Calculated properties

At the PBEsol molecular dynamics level, a recoiling C atom in C (Fd-3m) (bonded to 4 C, 184-atom cell at 0 K, kicked about 3° off [100], 52° from pointing at a bonded neighbour, on a line that passes 0.2 Å from the C atom 3.5 Å ahead) (remark: not checked against measurements) shows a minimum recoil energy to leave any persistent lattice defect of 31.1 eV. At the r2SCAN-D4/SMD//B3LYP-D4 with 12 explicit outer waters level, the reaction [Co(H2O)6]²⁺ + C2H4NO2⁻ ⇌ [Co(C2H4NO2)(H2O)4]⁺ + 2 H2O in aqueous solution (ligand, in any protonation state: glycinate) (remark: the same calculation in ωB97M-V/SMD missed its lab check; the method's mean absolute error on like measurements is 1.9 log units) shows a log10 K_assoc at T = 25 °C of 6.7. According to r2SCAN, an O atom (bonded to 2 In, 1 Ga and 1 Zn; 3.34 Å from the defect) at an O vacancy (charge 0; the missing O was bonded to 1 In, 1 Ga and 1 Zn; nearest metals Ga at 1.8 Å, In at 2.1 Å, Zn at 2.4 Å, Ga at 2.8 Å and Ga at 3.2 Å) in InGaZnO4 in the amorphous phase (remark: not checked against measurements; a learned potential made the glass; it may ionize in a larger cell; with the core hole its sign may differ) has an initial-state O 1s binding energy relative to the average for oxygen in the defect-free film of 0.02 eV and a defect-induced initial-state shift in the O 1s binding energy of the same atom of 0.11 eV. According to r2SCAN+rVV10, the reaction O-H* + MoO2Cl2 → O-MoO2Cl* + HCl (first ligand exchange) on a-HfO2 with 6.7 OH/nm² (1.19 nm² cell) (remark: one patch of a glass that a learned potential made; other bonds change too) has a Mo–O distance for the bond formed in the reaction, in the product of 1.80 Å. At the LAK on r2SCAN geometries level, an O atom (bonded to 1 In, 1 Ga and 2 Zn at 1.85 to 2.15 Å) in amorphous 2:1:2 indium-gallium-zinc oxide (defect-free, quenched sample 4) (remark: such values missed their lab check; a learned potential made the glass) shows a ¹⁷O quadrupole coupling constant (C_Q) of -2.83 MHz. According to HSE06, interstitial F in monoclinic ZrO2 (P21/c) (net spin 1 μB at charge 0 and 0 μB at charge -1, in a metastable form at charge -1) (remark: such values missed their lab check) has an emission bandwidth at 0 K for electron capture by a center of charge 0 of 0.66 eV. At the r2SCAN level, a Ga atom (bonded to 4 O; 3.38 Å from the defect) at interstitial H (charge -1; as a hydroxyl; nearest metals Ga at 2.4 Å, In at 2.7 Å, In at 2.8 Å, Zn at 3.0 Å and In at 3.0 Å) in amorphous In-Ga-Zn oxide (In:Ga:Zn = 1:1:2) (remark: not checked against measurements; a learned potential made the glass; it may ionize in a larger cell; metals trap two of the electrons, and in HSE06 such forms are almost never as stable as charge +1; includes a lasting rearrangement of the glass; without the cell's charged background, about 0.2 eV higher per unit of positive charge; with the core hole its sign may differ) shows an initial-state Ga 1s binding energy relative to the average for gallium in the defect-free film of 0.04 eV and a defect-induced initial-state shift in the Ga 1s binding energy of the same atom of 0.12 eV. At the rev-vdW-DF2 level, H in place of one Si atom 0.5 Å below the Si-terminated tetragonal WSi2(112) surface (H sits at the side of the vacancy, whose formation is included) (remark: this method missed its lab check on pure metals; a whole plane shifted sideways, so it may depend on the slab's size) shows a substitution energy (H taken from gaseous ½ H2, Si returned to solid Si) of 0.72 eV and a segregation energy relative to the equivalent site 4.4 Å below the surface (negative if this site is favored) of -1.49 eV. According to RPBE//rev-vdW-DF2, the reaction SiH2N(C(CH3)(NCH3))(CH3)* → Me-amd* + SiH2* on Ru(10-15) (Me-amd: N,N'-dimethylacetamidinate) (remark: not checked against measurements) has a Δ_rE for separately adsorbed species of -0.55 eV. At the r2SCAN+rVV10//rev-vdW-DF2 level, the (10-11) face of Al5W (P6_322) (outer planes as cut: Al/Al/Al/Al at depths of 0.0/0.3/0.7/1.0 Å) (remark: not checked against measurements) shows an E_vac − E_F of 4.30 eV. At the r2SCAN+rVV10 level, one He atom in Nb2O5 glass (at one cell's lowest site, centred 2.77 Å from the nearest atom of the undisturbed glass, closest contact He to O 2.80 Å, at rest) (remark: a learned potential made the glass) shows a rigid-host harmonic ω_max of the guest of 190 cm-1, an ω_harm of the guest (2nd highest mode, fixed host) of 150 cm-1 and an ω_harm of the guest (3rd highest mode, fixed host) of 110 cm-1. At the r2SCAN+rVV10 level, NH3 on Ge(100)-(2×1) with each dimer atom capped by a single Cl (coverage 0.78 per nm², intact) shows a shortest N_ads–Ge_surf bond distance of 2.44 Å, a shortest H-bond distance r(H···Cl), adsorbate N-H donor of 2.46 Å and a largest Δd(N-H) on adsorption of 0.005 Å. At the PBEsol level, the band of the O-H stretch of OH bonded to Hf and Si (one mode per cell) at the reacting site before the step Hf-O-H* + ZrCl4 → Hf-O-ZrCl3* + HCl (earlier: HfCl4 binds at O-H and loses Cl as HCl, then H2O replaces the grafted group's Cl with OH, releasing HCl (three times)) on alpha-cristobalite SiO2 (101) surface carrying 4.9 × 10¹⁴ single silanols/cm² (1.6 nm² cell) (remark: such values missed their lab check in r2SCAN+rVV10) shows a harmonic wavenumber of 3541 cm-1. According to RPBE on rescaled PBEsol geometries, cleavage through a sheet of interstitial H in the (0001) plane of Co (P63/mmc) (4.78 H per nm² or 1 per 4 primitive cells of the plane, neutral cell, cut between atomic planes 1.98 Å apart) has a change in relaxed work of separation per H atom (bulk-to-surface segregation energy, negative if embrittling) of -0.64 eV and a relative shift of the relaxed separation work from the pure-crystal value of -12.3 %. At the r2SCAN+rVV10 level, Pca21-phase HfO2 doped with 6.25% La and 3.12% Ce (cation-site basis) and containing 1.56% compensating O vacancies (O-site basis) (stress-free, one quasi-random Hf29La2CeO63 cell, uniform polarization reversal with oxygen crossing the cation planes, through Pbcm) (remark: this method missed its lab check; real films switch at far lower fields) shows an E_c,int from the path's maximum slope, forward direction of 16.7 MV/cm and a backward-switching intrinsic E_c, from the steepest gradient of the energy–polarization path of 16.8 MV/cm. At the rev-vdW-DF2 level, the reaction between surface-bound MoO(OH)Cl2 and one hydrogen adatom that leaves MoOCl2 and H2O adsorbed on the Si-terminated (10-11) face of hexagonal MoSi2 (remark: this method puts whole depositions too far uphill) shows a Δ_rE for separately adsorbed species of 0.30 eV.